First-principles data

r2SCAN predicts that BeSi(AsO4)2 (P-4) has a shear elastic modulus of 28 GPa and a Young modulus of 65 GPa. a test of r²SCAN+U's magnetic order (no splitting calculated) predicts that AlTi2O4 (Fd-3m) (remark: not an altermagnet) has an average altermagnetic spin splitting (HSE06) of 0.000 eV. PBEsol predicts that B4 C3 Ta2 Ti1 W2 (P-6m2, no. 187) has a formation energy of -0.64 eV per atom. r²SCAN+U predicts that Cu1 O2 Pd1 (Pmmm, no. 47) has a mean atomic volume of 11.7 A^3/atom. r²SCAN+U predicts that Co1 F1 O2 Sr1 (Pnma, no. 62) has a net magnetization of 0.00 Bohr magnetons per atom. r2SCAN gives Ag1 F6 Na1 Si1 (Pna21, no. 33) a net magnetization of 0.00 Bohr magnetons per atom. r²SCAN+rVV10 gives NiBSb2 (Cmcm) a formation energy of 0.25 eV per atom. r²SCAN+rVV10 predicts that spinel CdCr2Se4 (Fd-3m) has a crystallographic density Dx of 5.68 g/cm³, a ΔE vs. competing phases of -26 meV per atom and an atomization energy per atom of 3.63 eV per atom. Experimentally, CdCr2Se4 (Fd-3m) has a density of 5.68 g/cm³ (spinel).